Formula  Space group  System  Theory  Remark  Result
single Li atom on suspended pristine single-layer h-BN, 6% biaxial tension applied  -  where it lands  r2SCAN+rVV10  this method missed its lab check  out-of-plane distance from the centre plane of the sheet 2.41 Å
gaseous bis(acetylacetonato)platinum (Pt(acac)2)  -  C atom (bonded to 3 H and C; one of 4 alike), isolated molecule  r2SCAN ΔSCF on r2SCAN+rVV10 geometries  its lab check passed, but lacked some of these elements  C 1s photoelectron peak position on a vacuum-referenced binding-energy scale calibrated with one experimental line 290.60 eV; ΔBE(C 1s) vs. gas-phase CH₄ (reference C bonded to 4 H) -0.24 eV; C 1s BE shift, initial-state part (reference: C bonded to 4 H in gas-phase CH₄) 0.65 eV; screening contribution to the C 1s binding energy shift with respect to C bound to 4 H atoms in gaseous CH₄ -0.89 eV
SiClCH₃(ads) → SiCH₃(ads) + Cl(ads) on hexagonal MoSi₂(101̄1) (Si termination)  -  -  harmonic transition-state theory on optB88-vdW//rev-vdW-DF2  the same calculation in rev-vdW-DF2 missed its lab check on barriers; the saddle has no imaginary mode on a rigid slab; the surface itself rearranges  decadic logarithm of the forward rate coefficient in s⁻¹ at 200 °C 10.5; decadic logarithm of the forward rate coefficient in s⁻¹ at 300 °C 10.7; decadic logarithm of the forward rate coefficient in s⁻¹ at 400 °C 11.0; log₁₀(k_−1/s⁻¹), reverse step, per site with θ = 1 for each reacting adsorbate, T = 300 °C 7.4
a-In-Zn-O (cation ratio In:Zn = 2:1)  -  O atom (bonded to 2 In and 2 Zn at 1.95 to 2.32 Å), defect-free, quenched sample 1  DFT (r2SCAN)  such values missed their lab check; a learned potential made the glass; the sign means little, as η is near 1  NQCC C_Q for ¹⁷O 1.73 MHz; asymmetry parameter of the nuclear quadrupole interaction 0.95
a-In-Ga-O (cation ratio In:Ga = 1:2)  -  Ga atom (bonded to 5 O; 2.21 Å from the defect) at interstitial H (charge -1; as H on metal; nearest metals Ga at 1.5 Å, Ga at 2.2 Å, Ga at 2.8 Å, Ga at 3.1 Å and Ga at 3.7 Å)  DFT (r2SCAN)  such values missed their lab check; a learned potential made the glass; usually not the lowest form at this charge; includes a lasting rearrangement of the glass  ⁷¹Ga QCC (C_Q) -23.6 MHz; asymmetry parameter of the nuclear quadrupole interaction 0.17
m-HfO₂(010) with TiN(001) top and bottom electrodes and 3.7 additional O atoms per nm²  -  Hf atom (bonded to 6 O at 1.99 to 2.21 Å; bonded to the added O; 3.1 Å into the monoclinic HfO2(010) from the electrode's outer plane) at interstitial O (1.7 Å into the monoclinic HfO2(010) from the electrode's outer plane) in a stack  r2SCAN ΔSCF  atoms' shifts narrowly missed their lab check; one small model of the interface; includes a wider rearrangement of the stack; a final state screened by an electron from the metal, up to 1 eV under the poorly screened one; the frozen core made Hf's shifts 21% too large in test molecules  Hf 4f BE shift vs. the same atom without the defect -0.50 eV
clean TiN(100) surface  -  reaction Ru(EtCp)(dmpd) → Ru(EtCp)* + dmpd* (Ru(EtCp)(dmpd) = (2,4-dimethylpentadienyl)(ethylcyclopentadienyl)ruthenium) at a full inhibitor layer of acetic acid (bound by AcOH → C2H3O2* + ½ H2; 5.6 per nm²), 1.78 nm² cell, gas at 10 Pa  transition-state theory on rev-vdW-DF2//r2SCAN+rVV10  not checked against measurements; from a constrained structure, not a true saddle; its electronic state is in doubt; the final products' energy is unknown; with estimated vibrations  log10(r_net / s⁻¹) per site at 150 °C, competing reactions neglected -85.4; log10(r_net / s⁻¹) per site at 250 °C, competing reactions neglected -69.4; log10(r_net / s⁻¹) per site at 350 °C, competing reactions neglected -58.5
monoclinic ZrO2  P21/c  Al on Zr's site next to interstitial H, charge 0  DFT (r2SCAN)  -  q_Bader(O) for one atom 3.0 Å from the defect center -1.43 e; q_Bader(O) for one atom 3.1 Å from the defect center -1.30 e; q_Bader(Zr) for one atom 3.1 Å from the defect center 2.65 e; mean Bader charge per atom for 2 O atoms lying 3.2 Å from the defect center -1.33 e; q_Bader(Zr) for one atom 3.3 Å from the defect center 2.65 e; q_Bader(O) for one atom 3.5 Å from the defect center -1.37 e
bare Ru(0001)  -  reaction Hf(NMe2)4 → Hf(NMe2)3* + NMe2* (Hf(NMe2)4 = tetrakis(dimethylamido)hafnium) at a full inhibitor layer of hexamethyldisilazane (bound by SiMe3(NHSiMe3) → Si2C6H18N* + ½ H2; 1.9 per nm²), 1.57 nm² cell  r2SCAN+rVV10  an unconfirmed saddle; the inhibitors move aside, over an unknown barrier  net Bader charge of the reacting Ru atom at the TS 0.20 e; net Bader charge of the reacting Hf atom at the TS 2.32 e; net Bader charge of the reacting N atom at the TS -1.13 e
SiClOCH(CH₂N(CH₃)₂)(CH₃) adsorbate on Ni–Si-terminated NiSi(111)  -  -  rev-vdW-DF2  -  intramolecular Si–Cl bond length of the adsorbed species 2.12 Å
a-SiO₂ (normal density, bond-switching model)  -  one He atom, at one cell's bottleneck, in a ring of 11 Si and 11 O atoms, centred 2.53 Å from the nearest atom of the undisturbed glass, closest contact He to O 2.57 Å  r2SCAN on r2SCAN+rVV10 geometries  the same calculation in r2SCAN+rVV10 missed its lab check on average over such films; the glass is a bond-switching model  energy barrier for permeation from the gas phase to the highest saddle point on the most favourable path through the glass 0.07 eV; overall diffusion barrier along the optimal minimum-energy path (MEP) through the glass, referenced to the lowest-energy site 0.08 eV
Cl–Cr pair (neutral atoms, isolated)  -  lowest electronic state found, head-on collision, by centre-of-mass energy  scalar-relativistic r2SCAN  not checked against measurements  closest-approach distance at 1000 eV 0.4709 Å; closest-approach distance at 3000 eV 0.3114 Å